{"formula": "the intermediate in the aqueous cleavage of the Ge-O bond of Ge(OH)3-OGeH3 (a cluster model of GeO2) by HCl", "case": "3 further explicit waters, etchant at 1 mol/L, its parts already together, associative path; at this point: adduct", "xc": "B3LYP-D4/C-PCM", "d(Ge–O) for the bond to the leaving group [angstrom]": 1.924, "new Ge–Cl bond length [angstrom]": 2.380, "bond angle between the newly attached and departing groups [degrees]": 179}
{"formula": "bilayer of α-In2Se3 (fourfold side down) sliding from AbBcA BcCaB to AbBcA CaAbC stacking", "case": "sites lettered from the bottom, anions in capitals", "xc": "optB86b-vdW", "remark": "not checked against measurements; rough, as the gap is nearly or fully closed; a layer's own planes slip at some shifts, so it may keep its form only by symmetry", "change in the electrostatic potential jump, upper minus lower vacuum [mV]": 14.2, "out-of-plane 2D switchable polarisation (magnitude of ΔPz/2) [pC/m]": 0.063}
{"formula": "amorphous InGaZnO_x (In/Ga/Zn molar ratio 2/1/3)", "case": "O atom (neighbours Zn at 1.89 Å (which has 3 O), Zn at 1.91 Å (4 O), Zn at 2.06 Å (4 O), Zn at 2.21 Å (5 O); 5.06 Å from the defect) at an O vacancy (charge +1; the missing O was bonded to 3 In and 1 Zn; nearest metals In at 2.3 Å, In at 2.4 Å, Zn at 2.5 Å, In at 2.8 Å and Ga at 3.0 Å)", "xc": "DFT-r2SCAN", "remark": "not checked against measurements; a learned potential made the glass; this form is never the stable one in HSE06", "A_iso(¹⁷O) [MHz]": -23.4, "¹⁷O hyperfine tensor eigenvalue closest to zero [MHz]": -11.2, "intermediate-magnitude principal component of the oxygen-17 hyperfine interaction [MHz]": -11.4, "¹⁷O hyperfine principal value (largest in magnitude) [MHz]": -47.5}
{"formula": "Al2SiO5 (amorphous)", "case": "reaction Si-O + HF → Si-F + H-O of one molecule with one Si-O bond, at one 1.63 Å bond picked as typical, with the attacked Si bonded to 4 O, and the leaving O to 2 Si at an angle of 170° to the bond", "xc": "r2SCAN+rVV10", "remark": "this method missed its lab check on reaction energies; a learned potential made the glass; other bonds change too; the search is unsure in glasses with a metal", "reaction free energy (25 °C, 1 bar of each gas) [eV]": 0.43, "reaction free energy (400 °C, 1 bar of each gas) [eV]": 1.04, "reaction free energy (900 °C, 1 bar of each gas) [eV]": 1.83}
{"formula": "gaseous SbI2", "case": "name: antimony diiodide", "xc": "B2GP-PLYP-D3(BJ)//ωB97X-D3(BJ)", "remark": "not checked against measurements", "IP_vert [eV]": 7.66, "first adiabatic ionization energy [eV]": 7.72}
{"formula": "alpha-quartz SiO2", "sg": "P3221", "case": "C on Si's site next to P on Si's site, charge 0, spin 1/2, about C1 symmetry, nucleus: C with 3 O at 1.35 to 1.37 Å, part of the defect and with the most spin", "xc": "r2SCAN on HSE06 geometries", "remark": "this charge is never the stable one; in a test radical the isotropic part was over 25% off the all-electron value", "¹³C Fermi contact term a [MHz]": 533, "axial component b of the carbon-13 hyperfine tensor (A∥ = a + 2b) [MHz]": 74.1}
{"formula": "SiC (carborundum)", "sg": "P6_3mc", "case": "O on Si's site at the stacking fault (4,1) on (0001), 4H polytype, Zhdanov numbers counted towards the Si face, charge 0", "xc": "r2SCAN (VASP)", "Bader charge of O at the site nearest the fault plane [e]": -0.7, "minimum O–C separation for the site nearest the fault plane [angstrom]": 1.608, "O off-site displacement (site nearest the fault plane) [angstrom]": 0.38, "Bader charge on O in the bulk-like region far from the fault [e]": -0.7, "d_min(O–C) far from the fault [angstrom]": 1.610, "off-site shift Δr(O) at a site remote from the fault [angstrom]": 0.38}
{"formula": "the aqueous cleavage of the Si-Si bond of Si(SiH3)F2-SiH3 (a cluster model of silicon) by HF", "case": "3 further explicit waters, etchant at 1 mol/L, associative path", "xc": "ωB97M-V/C-PCM//B3LYP-D4", "remark": "this method missed its lab check", "ΔG(separated reactants → reactant complex) at 25 °C [kJ mol⁻¹]": 23.9, "free energy of TS1 (Si–F formation with H transfer) relative to the isolated reactants at 25 °C [kJ mol⁻¹]": 29.8, "Gibbs free energy of the intermediate (adduct) relative to the separated reactants at 25 °C [kJ mol⁻¹]": 30.3, "Gibbs energy at 25 °C of the second activated complex (Si–Si bond scission and 2 hydrogen transfers) taking the separated reactants as zero [kJ mol⁻¹]": 81.4, "Gibbs free energy of the product complex relative to the separated reactants at 25 °C [kJ mol⁻¹]": -85.1}